RPBE on rescaled r2SCAN geometries run on Rh (Fm-3m, #225), freestanding 0.76-nm-thick (100)-oriented thin film, 4-atomic-layer-thick film (remark: not checked against measurements) finished: excess energy over the bulk crystal (0 K) = 0.504 eV/atom, excess energy per nominal surface area (0 K) = 2.18 J/m²
PBEsol on rescaled r2SCAN geometries run on Mo (Im-3m), free-standing 2.11 nm diameter [111] nanowire, 61 atoms per repeat (remark: not checked against measurements) finished: excess energy over the bulk crystal (0 K) = 0.601 eV/atom, excess energy per nominal surface area (0 K) = 3.29 J/m²
PBEsol run on AlCo (Pm-3m, #221), free-standing wire, 0.64 nm across and running along [111],, modeled as a periodic Al7Co7 cell of 14 atoms (remark: not checked against measurements) finished: excess energy over the bulk crystal (0 K) = 1.255 eV/atom, excess energy per nominal surface area (0 K) = 2.86 J/m²
PBEsol on rescaled r2SCAN geometries run on AsTa (I41md, #109), freestanding 1.12-nm-thick (112)-oriented thin film, 10 atomic planes, top and bottom surfaces differ, upper one terminated by Ta (remark: not checked against measurements) finished: excess energy over the bulk crystal (0 K) = 0.409 eV/atom, excess energy per nominal surface area (0 K) = 2.14 J/m²